First-principles data

DFT (LDA) gives MgSiN2 (P3m1) an E_form of -1.12 eV/atom. DFT-PBEsol predicts that N₂SiZn (P3m1, No. 156) has an E_form of -0.84 eV/atom. DFT-PBE gives RbBiO2 (R-3m) an atomic volume of 19.1 Å³ per atom. DFT-PBE predicts that HfO₈Si₂Ti (I4̄m2, No. 119) has a Voigt–Reuss–Hill shear modulus of 101.7 GPa, a modulus of elasticity (Hill average) of 262.8 GPa, an elastic modulus C11 of 374.5 GPa, an elastic modulus C12 of 69.44 GPa and an elastic modulus C13 of 149.8 GPa. DFT-PBEsol gives AlCoCu (P3m1, No. 156) (remark: without LO-TO splitting) a highest Γ-point phonon frequency of 338 cm⁻¹. DFT-r2SCAN predicts that GeHf₄O₁₆SiZr₂ (P4̄m2, No. 115) has a calculated direct band gap of 4.538 eV. HSE06@PBE gives Cs3K2Cl5 (P4/mmm) a calculated band gap of 6.17 eV. MACE-MPA-0 (machine-learned potential) gives AlAsGa₂P₂ (P3m1, No. 156) a softest optical mode frequency at q = 0 (negative if unstable) of 66.43 cm⁻¹. rev-vdW-DF2 predicts that CdMoO₆Te (P4̄2₁m, No. 113) (+2.4% biaxial strain parallel to (001), zero out-of-plane strain) has an orientationally averaged effective hole mass (harmonic average) of 1.832 mₑ, an energy relative to the unstrained structure of 8.263 meV per atom and a mean in-plane stress (negative in compression) of 4.045 GPa. DFT-PBEsol gives NiCuAl2 (P4/mmm) an average DOS within approximately ±0.2 eV of the Fermi level of 0.233 states/eV per atom, an average vF of 9.036 10⁵ m/s, a Voigt–Reuss–Hill shear modulus of 69.64 GPa, a modulus of elasticity (Hill average) of 181.2 GPa, an elastic modulus C11 of 196.1 GPa and an elastic modulus C12 of 129.9 GPa. PET-MAD-S 1.6 (machine-learned potential) predicts that GeO2 (I-4m2) (+1% biaxial strain in the (100) plane) has an energy relative to the unstrained structure of 0.679 meV per atom and a mean in-plane stress (negative in compression) of 0.429 GPa. PET-MAD-S 1.6 (machine-learned potential) predicts that CdSb₂ (Pna2₁, No. 33) has a softest optical mode frequency at q = 0 (negative if unstable) of 28.62 cm⁻¹. DFT (LDA) predicts that KH (Fm-3m) has a calculated direct band gap of 3.041 eV. DFT-r2SCAN gives O₉Pb₃SnTi₂ (P4mm, No. 99) ((001) biaxial strain, ε = -0.75%) (remark: doubtful: it includes the strain energy of another functional's geometry) an energy relative to the unstrained structure of 0.823 meV per atom. DFT-PBE predicts that CuPt-ordered AsGa₂Sb (remark: doubtful) has an average DOS within approximately ±0.2 eV of the Fermi level of 0.031 states/eV per atom. MEAM (force field) gives Co₆FeMn (Fm3̄m, No. 225) a longitudinal sound velocity vl (polycrystalline) of 5.993 km s⁻¹, a speed of sound (shear waves, polycrystal) of 3.045 km s⁻¹ and a Debye temperature from elastic wave velocities of 453.4 K.